DFT results

Task: estimate the PET-OMat-S (machine-learned potential) result for In2Lu6Pd [P-62m].
Answer: formation energy from the elements -0.44 eV per atom

Q: What does vdW-DF2 give for BHf4N4Ti [I4/m]?
A: The formation energy from the elements is -1.66 eV per atom.

Q: What does rVV10 give for Co2Pd3RuSi3 [Amm2] (remark: doubtful: it includes the strain energy of another functional's geometry)?
A: The formation energy from the elements is -0.36 eV per atom.

Q: What does rev-vdW-DF2 give for Br3IO4Y4 [I4mm]?
A: The formation energy from the elements is -3.18 eV per atom.

Q: What does MACE-MPA-0 (machine-learned potential) give for Pd5Zn3 [Cmmm]?
A: The formation energy from the elements is -0.47 eV per atom.

Task: estimate the HSE06 result for Co2Te [Cmcm] (remark: doubtful: it includes the strain energy of another functional's geometry).
Answer: formation energy from the elements -0.07 eV per atom

Task: estimate the PET-OMAD-S (machine-learned potential) result for Br6CaPbRb2 [Fm-3m].
Answer: formation energy from the elements -1.67 eV per atom

Task: estimate the PET-OMAD-S (machine-learned potential) result for CaLiSb2 [I4/mmm] (remark: doubtful: it relaxed to a cell whose proportions differ from the given one's by over 8%).
Answer: formation energy from the elements -0.63 eV per atom

Q: What does PBEsol give for Ag2BiLaS4 [P2/m]?
A: The formation energy from the elements is -0.79 eV per atom.

Task: estimate the PET-MAD-S 1.6+D3(BJ) (machine-learned potential) result for AgGaP2S5Se [P1].
Answer: formation energy from the elements -0.44 eV per atom

Q: What does MACE-MPA-0 (machine-learned potential) give for Ge4Mn2Sc [I4/mmm]?
A: The formation energy from the elements is -0.17 eV per atom.

Q: What does PBEsol give for O12Sb6Te [R-3]?
A: The formation energy from the elements is -1.30 eV per atom.

Task: estimate the PBEsol result for post-aragonite CO3Sr.
Answer: formation energy from the elements -2.29 eV per atom
As measured, CO3Sr (Pnma) has a formation enthalpy of -1220.1 kJ/mol (298 K).

Task: estimate the PET-OMat-S (machine-learned potential) result for Al4Mn3Ni [Pmmm].
Answer: formation energy from the elements -0.36 eV per atom

Q: What does r²SCAN give for C3HfTi3 [Cmcm]?
A: The formation energy from the elements is -0.93 eV per atom.

Q: What does PBEsol give for GaLu4Mg3 [P4/mmm]?
A: The formation energy from the elements is -0.17 eV per atom.